Computed values

Nb3VAu2 in P1, #1 by r2SCAN+D3(BJ)-ATM+SOC (remark: doubtful: it includes the strain energy of another functional's geometry) -> mixing energy relative to V2Au and Nb2Au in the C2/m structure 25.78 meV atom⁻¹